Simulation summary

Mg2Au2Ga (space group Immm); LDA (VWN); density of states within about 0.2 eV of the Fermi level: 0.286 states/eV per atom
silver thulium sulfide (AgTmS₂) (space group R-3m), fixed KTmS₂ cell; DFT (PBEsol); density of states within about 0.2 eV of the Fermi level: 2.341 states/eV per atom; mean Fermi velocity: 0.577 10⁵ m/s; spin polarisation near the Fermi level: -90.58 %; largest spin moment on one atom: 1.599 μB
lanthanum bismuth telluride (La₄Bi₃Te) (space group P2/c), -0.5% biaxial strain parallel to (100); DFT (PBEsol); density of states within about 0.4 eV of the Fermi level: 0.363 states/eV per atom; energy relative to the unstrained cell: 0.390 meV/atom; mean in-plane stress, positive in tension: -0.363 GPa
D019 Ti₃In; MS1; density of states within about 0.2 eV of the Fermi level: 0.902 states/eV per atom
ZrNiGa (space group P-62m); DFT (PBEsol); volume: 15.2 Å³/atom
B₈AsP₃Sb₄ (space group C2); hybrid DFT (HSE06); theoretical smallest direct gap: 1.587 eV
Cu4P3S4 (space group P-1), -0.8% biaxial strain in the (001) plane; DFT (r2SCAN); lattice constant a: 6.286 Å; lattice constant b: 6.802 Å; lattice constant c: 10.26 Å; density: 3.972 g/cm³; mean distance to the nearest neighbour: 2.144 Å; shortest distance from Cu to its first shell of neighbours: 2.190 Å
Sn6Ge5C (space group P3m1); PET-MAD-S 1.6 (machine-learned potential); formation energy: 0.34 eV/atom